DFT results

We ran r2SCAN+rVV10 on alpha-CTa$_{2}$ (space group P$\bar{3}$m1) (at a pressure of 7.5 GPa) and found that its density of states N(E) averaged over approximately E$_{F}$ ± 0.2 eV is 0.218 states/eV per atom and its mean carrier speed at the Fermi energy is 5.056 10⁵ m/s.
We ran DFT (PBEsol) on monoclinic Ag$_{2}$Au$_{6}$GaSb (space group C2) and found that its mean bond length between the Ga site and its 12 nearest neighbours is 2.894 Å.